## MnZn2 in Fd-3m
DFT-r2SCAN results
formation energy: -0.10 eV/atom

## La3Mn2Sb3O14 in R-3m, no. 166
r2SCAN+U results
volume: 13.4 Å³/atom

## CoPS in Pca21, no. 29
r2SCAN+rVV10 results
volume: 13.0 Å³/atom

## Cr3WO6 in R3
r2SCAN+U results
magnetic moment: 0.00 μB/atom